BaGa4O7 in No. 15
functional: r2SCAN shifted to the HSE06 gap
principal refractive index at 589 nm (23° from a): 1.74
n (E ∥ b, λ = 589 nm): 1.75
principal index of refraction at λ = 589 nm with vibration direction 37° from c: 1.76